Compound & Case & Theory & Valence band maximum below the vacuum level [eV] \\
\hline
zinc-blende Si$_{0.5}$Ge$_{0.5}$ & (110) surface, 7.9 Å film, hydrogen-capped & HSE06@PBE & 4.9 \\